Compound & Symmetry & Method & Cell volume per atom [Å3/atom] \\
\hline
rhombohedral Pd$_6$Te$_5$S & R32, #155 & PET-OMAD-S (machine-learned potential) & 20.3 \\